Calculated properties

With PBEsol, we obtain for a neutral Nb vacancy (V_Nb) (site 3 of 3) in orthorhombic NbMo [Cmm2, orthorhombic] (24-atom cell) a density of states within about 0.4 eV of the Fermi energy of 0.801 states/eV per atom.
Calculations on a Bi atom occupying an In lattice site (Bi_In) in fluorite-type PtIn2 (1 in 16) with PBE yield a density of states within about 0.4 eV of the Fermi energy of 0.426 states/eV per atom.
With AM05, we obtain for monoclinic MoSi5C6 [Cm, monoclinic] a density of states within about 0.4 eV of the Fermi energy of 0.270 states/eV per atom.
Calculations on orthorhombic HfZrAl [Ima2, orthorhombic] with r2SCAN yield a density of states within about 0.4 eV of the Fermi energy of 0.902 states/eV per atom.
Calculations on a Si atom occupying a P lattice site (Si_P) in a sheet of MnPTe3 (1 in 6) with r2SCAN yield a density of states within about 0.4 eV of the Fermi energy of 0.311 states/eV per atom, a spin polarisation near the Fermi level of 44.91 %, a total magnetization of the cell of 27.11 μ_B and a largest single-site spin moment (m_max) of 4.244 μ_B.
Calculations on neutral antisite Sb on the Al sublattice (Sb_Al) in trigonal InAlNSb [P3m1, trigonal] (36-atom cell) with LDA yield a density of states within about 0.4 eV of the Fermi energy of 0.272 states/eV per atom.
Calculations on a neutral W vacancy (V_W) in trigonal Nb2WCN2 [P3m1, trigonal] (24-atom cell) with PBE yield a density of states within about 0.4 eV of the Fermi energy of 0.373 states/eV per atom.
Calculations on a B atom occupying a C lattice site (B_C) in Nb2SC MAX phase (1 in 8) with PBE yield a density of states within about 0.4 eV of the Fermi energy of 0.417 states/eV per atom.
With LDA, we obtain for hexagonal TiMoTe4 [P-6m2, hexagonal] (under +1.5% of biaxial strain in the (0001) plane) a density of states within about 0.4 eV of the Fermi energy of 0.397 states/eV per atom.
With PBE, we obtain for Ni substituting for Fe (4-fold site) in Fe3O4 [I41/amd] (1 in 12) (remark: not the ground state; doubtful) a density of states within about 0.4 eV of the Fermi energy of 0.980 states/eV per atom, a spin polarisation near the Fermi level of -24.40 %, a total magnetization of the cell of 45.83 μ_B and a largest single-site spin moment (m_max) of 3.826 μ_B.
With PBEsol, we obtain for neutral antisite Nb on the Si sublattice (Nb_Si) (site 2 of 2) in orthorhombic NbTaTi2Si4 [Pmmm, orthorhombic] (32-atom cell) a density of states within about 0.4 eV of the Fermi energy of 0.585 states/eV per atom.
With PBE, we obtain for a P atom occupying a C lattice site (P_C) (site 3 of 4) in trigonal SnGe7C4 [P3m1, trigonal] (25% P) a density of states within about 0.4 eV of the Fermi energy of 0.270 states/eV per atom.
With r²SCAN+D3(BJ), we obtain for a P atom occupying a C lattice site (P_C) (site 3 of 4) in monoclinic Zr2Ta5C7 [C2/m, monoclinic] (1 in 21) a density of states within about 0.4 eV of the Fermi energy of 0.277 states/eV per atom.
With PBEsol, we obtain for neutral H at an interstitial site (H_i) in orthorhombic CuHfTiSb3 [Pmm2, orthorhombic] (24-atom cell) a density of states within about 0.4 eV of the Fermi energy of 0.561 states/eV per atom.
With PBEsol, we obtain for trigonal CuAl3 [P-3m1, trigonal] a density of states within about 0.4 eV of the Fermi energy of 0.335 states/eV per atom.
With r2SCAN, we obtain for a Cu atom occupying a Fe lattice site (Cu_Fe) (site 3 of 3) in hexagonal Fe7Ru [P-6m2, hexagonal] (1 in 21) a density of states within about 0.4 eV of the Fermi energy of 0.898 states/eV per atom, a spin polarisation near the Fermi level of -48.33 %, a total magnetization of the cell of 59.62 μ_B and a largest single-site spin moment (m_max) of 2.965 μ_B.
With r2SCAN, we obtain for O substituting for N (next to 6 Nb) in TaNb2N3 [P-6m2] (3.7% O) a density of states within about 0.4 eV of the Fermi energy of 0.062 states/eV per atom.
With r²SCAN+D3(BJ), we obtain for a neutral Se-on-S antisite (site 2 of 2) in NbSSe [Pm] (36-atom cell) (remark: doubtful) a density of states within about 0.4 eV of the Fermi energy of 0.586 states/eV per atom.
With r²SCAN+rVV10, we obtain for TaWC2 [Pmm2] a density of states within about 0.4 eV of the Fermi energy of 0.531 states/eV per atom.
Calculations on orthorhombic Mn4Co2CuAuAl8 [Fmmm, orthorhombic] with PBE yield a density of states within about 0.4 eV of the Fermi energy of 0.521 states/eV per atom, a spin polarisation near the Fermi level of -24.03 % and a largest single-site spin moment (m_max) of 2.216 μ_B.
Calculations on Zr2CN [P4/mmm] with PBE yield a density of states within about 0.4 eV of the Fermi energy of 0.241 states/eV per atom.
Calculations on a neutral N interstitial (N_i) in orthorhombic Zr4CN3 [Pmmm, orthorhombic] (32-atom cell) with PBE yield a density of states within about 0.4 eV of the Fermi energy of 0.282 states/eV per atom.
With r2SCAN, we obtain for a Cl atom occupying an O lattice site (Cl_O) (6-fold site) in tetragonal Sr2HfRuO6 [I4/m, tetragonal] (8.33% Cl) a density of states within about 0.4 eV of the Fermi energy of 0.226 states/eV per atom, a spin polarisation near the Fermi level of -93.18 %, a total magnetization of the cell of 3 μ_B and a largest single-site spin moment (m_max) of 1.389 μ_B.
Calculations on orthorhombic Ti2Nb2Co3Ru [Fmmm, orthorhombic] with PBEsol yield a density of states within about 0.4 eV of the Fermi energy of 0.971 states/eV per atom, a spin polarisation near the Fermi level of 16.95 %, a largest single-site spin moment (m_max) of 1.153 μ_B and a mixing enthalpy with respect to P4/mmm TiNbRu2 and P4/mmm TiNbCo2 of 5.059 meV atom⁻¹.